Simulation summary

According to DFT (PBEsol), the point defect V$_{\mathrm{Al}}$[0] (site 2 of 2) in LaFeAl$_{2}$O$_{6}$ [R3] (40-atom cell, from the pure elements) (remark: not the ground state) has an energy of formation of 8.33 eV.
At the MS-PBEl level, the point defect Zr$_{\mathrm{Cu}}$[0] in ZrNi$_{4}$Cu [F$\bar{4}$3m] (24-atom cell, from the pure elements) (remark: doubtful: it includes the strain energy of another functional's geometry) shows an energy of formation of -0.46 eV.